Simulation summary

* F-43m InP(110) on F-43m TiCoSb(110): r²SCAN+rVV10 work of separation 2.41 J/m², shortest distance across 2.20 Å, interface dipole 0.151 eV
* ScS(100)/cubic ZrO2(111) interface: r²SCAN+rVV10 (remark: this method failed a lab check: work of separation) work of separation 0.718 J/m²
* VRh3(110)/perovskite CaSnO3(100) interface: r²SCAN+rVV10 (remark: this method failed a lab check: work of separation) work of separation 3.00 J/m²
* Sn(100)/β-MoTe2(001) interface: r²SCAN+rVV10 work of separation 0.445 J/m², shortest distance across 3.22 Å, contact potential -0.744 eV
* Ag3Sn(001)/Mg(10-11) interface: r²SCAN+rVV10 work of separation 1.66 J/m², shortest distance across 2.74 Å, contact potential 0.590 eV
* WS2(0001)/ZnO(0001)A interface: r²SCAN+rVV10 work of separation 0.582 J/m², shortest distance across 2.62 Å, interface dipole -0.546 eV
* In(110)/NbRh3(100) interface, coincidence cell 2: r²SCAN+rVV10 work of separation 3.50 J/m², shortest distance across 2.61 Å, contact potential -0.596 eV
* LaGa2(10-12)/YB2(11-20) interface: r²SCAN+rVV10 work of separation 2.15 J/m², shortest distance across 2.01 Å, contact potential 0.999 eV
* LiB3O5(100)/rhombohedral Al2O3(01-12) interface: r²SCAN+rVV10 work of separation 1.43 J/m², shortest distance across 1.40 Å, interface dipole -0.0635 eV
* Ca(100)/cubic TaN(100) interface, coincidence cell 2: r²SCAN+rVV10 work of separation 1.42 J/m², shortest distance across 2.39 Å, contact potential -0.276 eV
* CeO2(111)/MgPSe3(0001) interface: r²SCAN+rVV10 work of separation 0.411 J/m², shortest distance across 3.39 Å, interface dipole 0.412 eV
* Si2CN4(100)/PbTe(100) interface: r²SCAN+rVV10 work of separation 0.527 J/m², shortest distance across 2.34 Å, interface dipole 1.08 eV
* SrMg2Sb2(0001)/BaO(100) interface: r²SCAN+rVV10 work of separation 0.990 J/m², shortest distance across 2.02 Å, interface dipole 2.39 eV
* ThN(100)/Ca2Sn(001) interface: r²SCAN+rVV10 (remark: this method failed a lab check: work of separation) work of separation 1.04 J/m²
* LaS(100)/PtP2(100) interface: r²SCAN+rVV10 (remark: this method failed a lab check: work of separation) work of separation 2.54 J/m²
* Te(10-10)/PbS(100) interface: r²SCAN+rVV10 work of separation 0.361 J/m², shortest distance across 3.28 Å, interface dipole 0.179 eV
* fcc Co(100)/NdS(100) interface: r²SCAN+rVV10 work of separation 1.79 J/m², shortest distance across 2.57 Å, contact potential 1.94 eV
* tetragonal BaTiO3(110)/CaF2(110) interface: r²SCAN+rVV10 work of separation 1.14 J/m², shortest distance across 2.24 Å, interface dipole 1.42 eV
* Ca(100)/CuPN2(101) interface: r²SCAN+rVV10 (remark: this method failed a lab check: work of separation) work of separation 3.47 J/m²
* Bi2Te3(0001)/K3As(10-10) interface: r²SCAN+rVV10 work of separation 0.398 J/m², shortest distance across 3.31 Å, interface dipole 2.27 eV
* Sr2Ta2O7(010)/Cu2ZnGeSe4(101) interface: r²SCAN+rVV10 work of separation 0.458 J/m², shortest distance across 1.87 Å, interface dipole -0.891 eV
* cubic GaN(110)/HfS2(0001) interface: r²SCAN+rVV10 work of separation 0.401 J/m², shortest distance across 2.78 Å, interface dipole 0.449 eV
* Ir(111) deposited on HfO2(101) (tetragonal zirconia structure): r²SCAN+rVV10 (remark: this method failed a lab check: a work of adhesion's change between two substrates) work of separation 1.45 J/m², work of adhesion (at most twice the metal's surface energy) 1.45 J/m², contact angle 120 degrees
* Ag3AsS4(010)/PbTi3O7(001) interface: r²SCAN+rVV10 work of separation 0.646 J/m², shortest distance across 2.37 Å, interface dipole -0.232 eV